SrIn2P2 (P6_3/mmc, #194) by the study of doping limits (r²SCAN, against HSE06's band edges) → n-type dopability limit below the conduction-band minimum (CBM) -0.20 eV, p-type dopability limit above the valence band edge -1.11 eV
Zn2VN3 (Cmc2_1, #36) by the study of doping limits (r²SCAN, against HSE06's band edges) → n-type dopability limit below the conduction-band minimum (CBM) -0.443 eV, p-type dopability limit above the valence band edge 1.07 eV
zinc blende GeSi by the study of doping limits (r²SCAN, against HSE06's band edges) → n-type dopability limit below the conduction-band minimum (CBM) -0.66 eV, p-type dopability limit above the valence band edge -1.51 eV, min(n-type doping limit below CBM, p-type doping limit above VBM) -1.51 eV
CdGa4P4S (R3m, #160) by the study of doping limits (r²SCAN, against HSE06's band edges) → n-type dopability limit below the conduction-band minimum (CBM) 0.43 eV, p-type dopability limit above the valence band edge 0.14 eV, larger of the n-type and p-type doping limits 0.43 eV